{"formula": "Bi1 H1 N1 Na1", "sg": "R3m", "xc": "rev-vdW-DF2", "calculated smallest direct gap [eV]": 1.938}
{"formula": "O6 Sn1 Sr2 Zr1", "sg": "C2/m", "case": "-0.75% biaxial strain in the (001) plane", "xc": "HSE06@PBE", "calculated smallest direct gap [eV]": 5.659}
{"formula": "CdZnSi2O6", "sg": "R3", "xc": "RPBE+D3", "calculated smallest direct gap [eV]": 2.931}
{"formula": "Ba1 Cs2 I6 Sn1", "sg": "P4/m", "xc": "HSE06@PBE", "calculated smallest direct gap [eV]": 2.180}